Compound  Symmetry  System  Functional  Remark  Result
Ga-Zn-O in the amorphous phase (Ga:Zn at. ratio 1:5)  -  Ga atom (with a share of the trapped electrons; neighbours O at 1.83, 1.89 and 1.90 Å; nearest metal Zn at 2.60 Å; 1.55 Å from the defect) at an O vacancy (charge 0; the missing O was bonded to 1 Ga and 2 Zn; nearest metals Ga at 1.6 Å, Zn at 1.6 Å, Zn at 1.7 Å, Zn at 3.2 Å and Ga at 3.3 Å)  HSE06 on r2SCAN geometries  such values missed their lab check; a learned potential made the glass  quadrupole coupling C_Q of ⁷¹Ga -16.1 MHz; field-gradient asymmetry η 0.06
gas-phase ligand exchange Rh(cod)Cp + Al(CH3)3 → Rh(CH3)(cod) + Al(CH3)2Cp  -  cod: 1,5-cyclooctadiene  PW6B95-D3(BJ)//ωB97X-D3(BJ)  not checked against measurements  transition-state enthalpy at 298 K (relative to the separated reactants, singlet path, step 1 of 2) 50.0 kJ/mol
gas-phase protolytic ligand exchange between TaCl$_5$ and CH$_3$CH(CH$_3$)OH forming Ta(CH$_3$CH(CH$_3$)O)Cl$_4$ and HCl  -  -  transition-state theory with Eckart tunneling on PBE0-D3(BJ)//ωB97X-D3(BJ)  the same calculation in ωB97M-V missed its lab check on rates; overstated, as the saddle lies below the reactants  log10 of the rate constant in cm³ molecule⁻¹ s⁻¹ (100 °C, high-pressure limit) -13.0; log10 of the rate constant in cm³ molecule⁻¹ s⁻¹ (200 °C, high-pressure limit) -13.5; log10 of the rate constant in cm³ molecule⁻¹ s⁻¹ (300 °C, high-pressure limit) -13.8; log10 of the rate constant in cm³ molecule⁻¹ s⁻¹ (400 °C, high-pressure limit) -13.9
an adlayer of atomic Mo on Mo(321)  -  1.11 nm² cell  r2SCAN+rVV10//rev-vdW-DF2  not checked against measurements  mean formation energy per adsorbate (0.9 per nm², against Mo(s)) 0.58 eV; mean formation energy per adsorbate (5.4 per nm², against Mo(s)) -0.03 eV; mean formation energy per adsorbate (10.8 per nm², against Mo(s)) 0.00 eV; mean formation energy per adsorbate (16.2 per nm², against Mo(s)) 0.00 eV
bare Ru(0001) surface  -  reaction Ru(chd)(CO)3 → C9H7O3Ru* + H* (by C-H scission; Ru(chd)(CO)3 = tricarbonyl(1,3-cyclohexadiene)ruthenium) at a full inhibitor layer of 3-hexyne (bound by hexyne → C6H9* + ½ H2; 3.2 per nm²), 1.57 nm² cell  r2SCAN+rVV10  not checked against measurements; a product has no bond to the surface, and might desorb; the inhibitors move aside, over an unknown barrier  reaction energy (from the separated reactants to the adsorbed products) 0.43 eV
bare W(100) surface  -  one impact of a neutral 8 eV He atom, incident along the normal, on a line that passes 0.70 Å from W at the top and 1.57 Å from W 1.5 Å below the top, slab at 0 K, at the moment of the greatest force on the projectile  PBEsol on r2SCAN geometries  not checked against measurements; one trajectory, not a mean  potential energy (relative to the slab at rest and the projectile far away) 5.68 eV
Si2N2O  Cmc21  Mn on Si's site, in its lowest form at each charge  HSE06  the supercell may bias an open shell's anisotropy; not checked against measurements  change in formation energy at a hydrostatic volume change of -1.5% (charge -2, Fermi level at the valence band top) 214 meV; change in formation energy at a hydrostatic volume change of +1.5% (charge -2, Fermi level at the valence band top) -222 meV; change in formation energy at -2% biaxial strain in the (001) plane (charge -2, Fermi level at the valence band top) 498 meV; change in formation energy at +2% biaxial strain in the (001) plane (charge -2, Fermi level at the valence band top) -574 meV; change in formation energy at -1% strain under uniaxial stress along [100] (charge -2, Fermi level at the valence band top) 138 meV; change in formation energy at +1% strain under uniaxial stress along [100] (charge -2, Fermi level at the valence band top) -156 meV
amorphous phase of In-Ga-Zn-O with 5:1:6 cation stoichiometry  -  O atom (bonded to 4 Zn; 2.98 Å from the defect) at interstitial H (charge -1; as a hydroxyl; nearest metals Zn at 2.3 Å, Zn at 2.4 Å, Zn at 2.8 Å, Zn at 2.8 Å and In at 2.8 Å)  r2SCAN  such values missed their lab check; a learned potential made the glass; it may ionize in a larger cell; metals trap two of the electrons, and in HSE06 such forms are almost never as stable as charge +1; includes a lasting rearrangement of the glass  quadrupole coupling C_Q of ¹⁷O 0.99 MHz; field-gradient asymmetry η 0.69
amorphous InGaZnO$_4$ cooled from the melt at 3 K/ps  -  O atom (neighbours Ga at 1.90 Å (which has 4 O), Ga at 1.98 Å (5 O), In at 2.20 Å (5 O), In at 2.23 Å (5 O); 2.24 Å from the defect) at an O vacancy (charge +2; the missing O was bonded to 3 In; nearest metals In at 1.9 Å, In at 2.3 Å, In at 2.3 Å, Ga at 3.0 Å and Ga at 3.5 Å)  r2SCAN  not checked against measurements; a learned potential made the glass; without the cell's charged background, about 0.2 eV higher per unit of positive charge; with the core hole its sign may differ  initial-state O 1s binding-energy shift (relative to its element's mean in the defect-free film) 0.79 eV; initial-state O 1s binding-energy shift (relative to the same atom without the defect) 1.03 eV
first transition state in the aqueous cleavage of the Si-O bond of Si((CH2)3NH2)(OH)2-OSiH3 (a cluster model of a low-k film or a silane's monolayer) by HF2⁻  -  3 further explicit waters, etchant at 1 mol/L, associative path; at this point: Si-F forms  B3LYP-D4/C-PCM  -  Si-O distance (bond to the leaving group) 1.684 Å; magnitude of the imaginary frequency 155 cm-1; Si-F distance (forming bond) 2.216 Å; angle between the forming bond and the bond to the leaving group 173 degrees
free pair of neutral chlorine and gallium atoms  -  lowest electronic state found, relative to the separate atoms  scalar-relativistic PBE0  not checked against measurements  interaction energy (1.8 Å apart) -2.992 eV; interaction energy (2 Å apart) -4.458 eV
amorphous phase of In-Ga-Zn-O with 2:1:3 cation stoichiometry  -  O atom (bonded to 3 In and 1 Zn; 3.03 Å from the defect) at an O vacancy holding two H (charge 0; as two H on metals; the missing O was bonded to 1 In and 2 Zn; nearest metals Zn at 2.2 Å, In at 2.2 Å, Zn at 2.4 Å, In at 2.9 Å and Zn at 3.2 Å)  r2SCAN  such values missed their lab check; a learned potential made the glass  quadrupole coupling C_Q of ¹⁷O 2.52 MHz; field-gradient asymmetry η 0.63
unpassivated silicon (100) in the p(2×2) tilted-dimer structure  -  Cl atom (bonded to Si of the surface) of reacted SiH3Cl (split into SiH3 (on Si) and Cl (on Si)), coverage 0.85 per nm²  PBEsol ΔSCF on r2SCAN+rVV10 geometries  not checked against measurements; other products may be lower  core-level Cl 2p3/2 binding-energy shift (relative to Cl bonded to Si in gaseous SiH3Cl) -2.32 eV
the gas-phase reaction Sn(C5Me5)2 → Sn(C5Me5) + C5Me5  -  -  r2SCAN-D4//PBE0-D3(BJ)  not checked against measurements  bond dissociation enthalpy at 298 K 215.9 kJ/mol
a-Si$_3$N$_4$ with 4.3 NH$_2$/nm² and 4.3 NH/nm²  -  reaction N-H* + Ru(EtCp)2 → N-Ru(EtCp)* + EtCpH (Ru(EtCp)2 = bis(ethylcyclopentadienyl)ruthenium) at a full inhibitor layer of pivalic acid (bound by tBuCOOH + NH2* → C5H9O2* + NH3; 3.4 per nm²), 1.16 nm² cell, gas at 10 Pa  transition-state theory on r2SCAN+rVV10  not checked against measurements; a structure isn't fully relaxed; from a constrained structure, not a true saddle; its edge-sharing tetrahedra may be unusually reactive; one patch of a glass that a learned potential made; the slab has a lower form; with estimated vibrations  log10 of the prefactor of the reaction from the adsorbed state in s⁻¹ (250 °C) 12.9; log10 of the rate constant of the reaction from the adsorbed state in s⁻¹ (250 °C) -80.7
gas-phase electron-impact dissociative ionization e + HSCH$_2$CH$_2$SH → CH$_2$SH⁺ + CH$_2$SH + 2e  -  parent molecule: 1,2-ethanedithiol  B2GP-PLYP-D3(BJ)//ωB97X-D3(BJ)  not checked against measurements  thermochemical threshold energy at 0 K 10.74 eV